At the GW (G₀W₀@PBE) level, K2TaNbO6 [P4/mmm] shows a calculated direct gap E$_{g}$,dir of 3.068 eV.
At the HSE06@PBE level, Ba$_{3}$HfZr$_{2}$O$_{9}$ [Cmmm] (on the lattice of Pb3HfZr2O9) shows a calculated direct gap E$_{g}$,dir of 5.371 eV.
According to PBE, Mg$_{3}$Ti$_{2}$O$_{7}$ [Cmc2$_{1}$] (-1.2% biaxial strain in the (001) plane) has a calculated direct gap E$_{g}$,dir of 2.880 eV.
At the PBE0@PBE level, a 2D form of PtTe$_{2}$ (+1.5% uniaxial strain along a shortest lattice vector) shows a calculated direct gap E$_{g}$,dir of 1.844 eV.